At the DFT (PBEsol) level, FeGe4Sm2 (space group Amm2, No. 38) shows a bulk modulus K of 91 GPa.